Computed values

r2SCAN meta-GGA predicts that BaNd₂MnS₅ (#140) has a maximum sphere-projected spin moment ms without 4f moments of 3.99 μB. r2SCAN meta-GGA predicts that Tm-124 (Ba₂TmCu₄O₈) has a maximum sphere-projected spin moment ms without 4f moments of 0.47 μB.